According to the study of doping limits (r²SCAN, against HSE06's band edges), HgGa₄As₄S (No. 160) has an E_pin(p-type) − E_VBM of 0.64 eV, an n-type dopability limit below the conduction-band minimum (CBM) of -0.07 eV and a larger of the n-type and p-type doping limits of 0.64 eV.
According to DFT (r2SCAN), a Pt₃Cu₂(0 0 1) slab (No. 139) has an electron work function of 5.72 eV.